Computed values

Q: What does ωB97M-V/SMD//B3LYP-D4 give for the HF-assisted SiF3-N(SiH3)2 + H2O reaction (aqueous Si–N cleavage, silicon nitride cluster model) (3 extra explicit H2O, [etchant] = 1 M, associative alternative to the lowest pathway found) (remark: this method missed its lab check; a structure keeps a stray imaginary mode; ωB97M-V's Si-N barriers are far below those from measured etch rates)?
A: The Gibbs free energy barrier at 25 °C (largest rise from the reactants or any preceding minimum) is 71.1 kJ mol⁻¹.

Task: estimate the r2SCAN result for interstitial O in amorphous InGaZnO4 (cooling rate of 270 × 10¹² K/s) (at a site where it rests at charge 0 as a peroxide ion, with O bonded to Ga at 1.98 Å, Ga at 2.12 Å, and O bonded to In at 2.09 Å, In at 2.22 Å, Fermi level at the conduction band minimum, against ½O2) (remark: a learned potential made the glass; not checked against measurements, and a related check on crystals missed; a single hole may be bound too weakly; one site in one model; a lower form of another sort isn't counted; the holes would rather be in the valence band).
Answer: E^f (q = -1) -0.11 eV

Task: estimate the r2SCAN + spin-orbit coupling result for Ni3Sn-type Mg3Cd (DFT-r2SCAN optimised crystal structure).
Answer: Fermi velocity averaged over the Fermi surface 10.4 ×10⁵ m/s

Q: What does rev-vdW-DF2 give for one Ti atom on free-standing monolayer 1H-NbS2 with one S vacancy in the upper face (where it lands from above, in a periodic sheet of 47 atoms)?
A: The Φ (atom side) is 5.56 eV.

Task: estimate the B3LYP-D4/C-PCM with no outer waters result for [Ru(OH)3(H2O)3]⁺(aq) (S = 1 state in an octahedral environment).
Answer: distance from the most positive H to its bonded O atom 0.973 Å, vibrational ZPE 307.5 kJ mol⁻¹ and Ru coordination number 6

Q: What does ωB97X-D3(BJ) give for gaseous SiF(OSiH3) (name: fluoro(siloxo)silicon)?
A: The Hirshfeld atomic charge of central Si is 0.38 e, the stockholder (Hirshfeld) charge on F is -0.21 e and the Hirshfeld charge on the siloxo ligand is -0.17 e.

Task: estimate the rev-vdW-DF2 on r2SCAN+rVV10 geometries result for Sn adatom on free-standing O-doped 1H-WSe2 monolayer (one upper-face Se replaced by O) (remark: not checked against measurements; assumes that the spin changes freely).
Answer: permeation barrier through the sheet from the upper side, relative to the adsorption site where the atom lands 5.01 eV and penetration barrier from below, relative to the landing site 4.76 eV

Task: estimate the TASK result for an O vacancy with extra NH, near the a-Al2O3/a-InGaZn4O7 interface (distance from interface 1 into the amorphous Al2O3: 0.2 Å) (remark: one site in one model; a metastable level in HSE06; the glass itself may hold the carrier; the passivant doesn't stay bonded at the defect; the same calculation in HSE06 missed its lab check).
Answer: trap energy E_T − E_V for the +1/0 transition, with respect to the a-InGaZn4O7 valence band 0.27 eV and trap energy E_T − E_V for the -1/-2 transition, with respect to the a-InGaZn4O7 valence band 1.29 eV

Q: What does ωB97M-V//ωB97X-D3(BJ) give for the gas-phase dissociative ionization e⁻ + SiF2(NH3) → SiF2 + NH3⁺ + 2 e⁻ (remark: not checked against measurements)?
A: The thermodynamic threshold (T = 0 K) is 10.74 eV.

Q: What does scalar-relativistic ωB97M-V give for a free pair of neutral nickel and osmium atoms (ΔE = E_pair − ΣE_atom, lowest electronic state identified) (remark: not checked against measurements; lacks spin-orbit coupling, which matters here)?
A: The interatomic potential at 1.6 Å is 5.711 eV, the interatomic potential at 1.8 Å is 0.688 eV and the interatomic potential at 2 Å is -0.931 eV.

Q: What does CCSD(T)//ωB97X-D3(BJ) give for the gas-phase dissociation CHClI2 → CHI2 + Cl (remark: not checked against measurements)?
A: The dissociation energy at 0 K is 3.06 eV.

Q: What does BEEF-vdW on rev-vdW-DF2 geometries give for an ordered monolayer of the thiol C6HF5S (R-SH → RS* + ½ H2, R = pentafluorophenyl) on adsorbate-free Cu(111) surface (coverage 3.04 molecules nm⁻², 1 per surface cell) (remark: this kind of calculation missed its lab check; without the metal adatoms that real thiolates bind; such changes were mostly too negative)?
A: The Φ_coated − Φ_uncoated is 0.41 eV.

Q: What does r2SCAN with semicore states give for a Ga atom (bonded to 5 O at 1.86 to 2.30 Å) in a-InGaO (In:Ga = 2:1) (pristine, quenched model 1) (remark: such values missed their lab check; a learned potential made the glass)?
A: The nuclear quadrupole coupling constant C_Q of ⁷¹Ga is -24.2 MHz.

Task: estimate the r2SCAN+rVV10 on rescaled rev-vdW-DF2 geometries result for the In_Al defect in the first atomic plane of the Al-terminated (001) facet of θ-CuAl2 (remark: the same calculation in rev-vdW-DF2 missed its lab check on pure metals).
Answer: ΔE_sub (In from InH3(g) − 3/2 H2(g), Al to Al(s)) -2.14 eV and ΔE_seg (this site minus the equivalent site at 4.7 Å depth) -0.79 eV

Q: What does ωB97M-V/SMD//B3LYP-D4 give for the fifth transition state in the aqueous cleavage of the Si-N bond of Si(NH2)F2-NHSiH3 (a cluster model of silicon nitride) by H3PO4 (3 further explicit waters, etchant at 1 mol/L, associative path; at this point: Si-N breaks)?
A: The Si-N Wiberg bond order (bond to the leaving group) is 0.06, the IAO-derived charge of the silicon center is 1.96 e and the IAO partial charge of the leaving nitrogen atom is -1.02 e.

Q: What does r2SCAN give for an In atom (bonded to 6 O at 2.05 to 2.44 Å) in amorphous In-Ga-Zn-O (In:Ga:Zn = 3:2:1) (pristine, quenched model 2) (remark: such values missed their lab check, which had only other elements; a learned potential made the glass; the sign means little, as η is near 1)?
A: The ¹¹⁵In quadrupole coupling C_Q (eQV_zz/h) is 326 MHz and the quadrupole asymmetry parameter η is 0.90.

Q: What does HSE06+D3(BJ)//r2SCAN+rVV10 give for the Ru_n cluster (n = 2) adsorbed on a 1T-phase PtSe2 monolayer (lowest-energy structure found, unreacted with the surface) (remark: the same calculation in r2SCAN+rVV10 missed its lab check; rests on an intact structure that is metastable against reacting with the surface; its magnetic state differs between methods)?
A: The E_b = [n E_adatom/slab − E_cluster/slab − (n − 1) E_slab]/n is 0.11 eV, the energy cost of splitting off one atom as an isolated adatom is 0.23 eV and the energy released per atom on forming the adsorbed cluster from free gas-phase atoms (positive if exothermic) is 2.83 eV.

Task: estimate the CCSD(T)//ωB97X-D3(BJ) result for the reaction SiH2(CF3)(g) + e⁻ → SiH2(g) + CF3⁺(g) + 2e⁻ (remark: not checked against measurements).
Answer: thermodynamic threshold (T = 0 K) 11.65 eV

Q: What does transition-state theory on r2SCAN+rVV10 give for the reaction [C4H12NSi]* + Ru(tmm)(CO)3 → [C4H12NSi]Ru(tmm)(CO)2* + CO (Ru(tmm)(CO)3 = tricarbonyl(trimethylenemethane)ruthenium) at a full inhibitor layer of bis(dimethylamino)dimethylsilane (bound by SiMe2(NMe2)2 + H* → SiC4H12N* + C2H7N; 2.0 per nm²) on amorphous TiO2 with 4.1 OH per nm² (1.46 nm² cell, gas at 10 Pa) (remark: not checked against measurements; an unconfirmed saddle; one patch of a glass that a learned potential made; with estimated vibrations)?
A: The log10 of the first-order pre-exponential factor for reaction of the adsorbed species in s⁻¹ at 250 °C is 12.5 and the lg(k/s⁻¹) for the reaction starting from the adsorbed state, 250 °C is -5.4.

Task: estimate the r2SCAN with HSE06 band edges + a hydrogenic model with r2SCAN's band mass result for Y incorporated on the Zn sublattice in zinc monoxide (at the chemical-potential limit giving the lowest formation energy, Δμ(Y) = -4.76 eV, Δμ(Zn) = 0 eV (elemental references)) (remark: not checked against measurements).
Answer: defect formation energy of the 0 charge state for E_F at the valence band edge 1.04 eV

Task: estimate the r2SCAN result for Si on an Al site at the Σ7 (321)[-111] symmetric tilt grain boundary of CsCl-structured RuAl (one segregated atom for every 1.00 nm² of boundary) (remark: not checked against measurements; the host has moments that may be an artifact).
Answer: Rice-Wang change in work of separation per solute atom, solute at its most stable site on either fracture surface (negative if embrittling) 0.17 eV, ΔW_sep per unit area with the solute on its preferred fracture surface, at the most stable site 0.03 J/m² and surface segregation energy from a substitutional site in bulk RuAl, solute at its most stable site on either fracture surface (negative if bound) -0.07 eV

Task: estimate the PBEsol on r2SCAN+rVV10 geometries result for FE BaTiO3 (tetragonal, P4mm, (001) orientation) between the Rh-terminated faces of two RhAl(001) electrodes shorted together (BaO-terminated film of 17 cation planes, RhAl electrodes (CsCl structure) coherently strained to the film, sharp interfaces, monodomain) (remark: the same calculation in r2SCAN+rVV10 missed its lab check; the electrode is strained by up to 5.7%; includes any change in the interface's bonding).
Answer: change in electron Schottky barrier height on polarization reversal (P away from minus toward the electrode) -0.09 eV

Task: estimate the HSE06 result for wurtzite Al0.75Sc0.25N with Be on 8.33% of the cation sites and O on 8.33% of the anion sites (stress-free, one quasi-random Al32Sc12Be4N44O4 cell) (remark: the same calculation in r2SCAN+rVV10 missed its lab check).
Answer: kt² 18.5 %

Q: What does r2SCAN + defect scattering theory give for a substitutional Ge atom in iridium (space group Fm-3m, No. 225)?
A: The residual resistivity per atomic percent in the dilute limit is 4.07 μΩ cm per at.%.